Formula & Case & Theory & Remark & Result \\
\hline
single Nb atom on free-standing monolayer 1H-MoSe$_{2}$ with one Se of the top layer substituted by O & - & RPBE on r²SCAN+rVV10 geometries & the same calculation in r2SCAN+rVV10 missed its lab check; at its deepest site the atom has taken the place of one Mo, which it pushed off; a lower state that displaces an atom of the sheet isn't counted & binding energy at the most stable site, relative to the free atom (positive = bound) 3.19 eV; lowest-energy-site energy with respect to an adatom on the pristine monolayer -1.49 eV \\
monoclinic HfO$_{2}$($\bar{1}$11) fluorinated to 18.3 F atoms/nm² & C atom (bonded to 3 H and C) of intact adsorbed EtCOOH, adsorbed at a surface density of 0.76 × 10¹⁴ per cm² & r²SCAN+rVV10 & the surface is metastable, as it has a lower form; a bond of the surface opens & d(C–H) 1.09 angstrom; bond length d(C-C) 1.52 angstrom; height above the topmost non-hydrogen atom of the adsorbate-free surface 2.0 angstrom \\